First-principles data

The 99Ru Mössbauer parameters of URu₂Si₂ (space group I4/mmm, No. 139) was studied in r²SCAN, where its isomer shift at Ru nuclei with respect to a metallic Ru absorber equals -0.24 mm/s, its Ru quadrupole coupling constant equals 0.18 mm/s, its principal EFG component V_zz at the Ru site equals 2.37 ×10²¹ V/m² and its Ru-site field-gradient asymmetry parameter equals 0.00.
Within r²SCAN, the 99Ru Mössbauer spectrum of Ag3RuO4 (space group P4122) is found to have an isomer shift at Ru nuclei with respect to a metallic Ru absorber of -0.02 mm/s, a Ru quadrupole coupling constant of 0.14 mm/s, a principal EFG component V_zz at the Ru site of 1.84 ×10²¹ V/m² and a Ru-site field-gradient asymmetry parameter of 0.58.
Within r²SCAN, the 99Ru Mössbauer parameters of VRu₂Ir₆ (space group C2/m, No. 12) is found to have an isomer shift at Ru nuclei with respect to a metallic Ru absorber of -0.10 mm/s, a Ru quadrupole coupling constant of 0.14 mm/s, a principal EFG component V_zz at the Ru site of 1.78 ×10²¹ V/m² and a Ru-site field-gradient asymmetry parameter of 0.89.
The 99Ru Mössbauer parameters of Mg₄RuPtSi₂ (space group P-6m2, No. 187) was studied in r²SCAN, where its isomer shift at Ru nuclei with respect to a metallic Ru absorber equals -0.22 mm/s, its Ru quadrupole coupling constant equals -0.52 mm/s, its principal EFG component V_zz at the Ru site equals -6.70 ×10²¹ V/m² and its Ru-site field-gradient asymmetry parameter equals 0.00.